Calculated properties

Formula & Theory & Remark & Reaction energy at infinite separation of the adsorbed species [eV] \\
\hline
CH$_{3}$CH(ads) → CH$_{2}$CH(ads) + H(ads) on the Ru(10-11) surface & rev-vdW-DF2 & not checked against measurements & -0.26 \\
the reaction CNH2* → NH2* + C* on N-terminated ε-TaN(10-11) & RPBE//rev-vdW-DF2 & not checked against measurements & -0.61 \\